TlSbF4 in C2 / SevenNet-l3i5 (machine-learned potential) (remark: doubtful: it relaxed to a cell whose proportions differ from the given one's by over 8%) / minimum optical phonon frequency ω_min at the Γ point (imaginary modes negative): 39.35 1/cm
ordered Rb2S0.5Se0.5 in P4/mmm / vdW-DF-cx / minimum optical phonon frequency ω_min at the Γ point (imaginary modes negative): 47.63 1/cm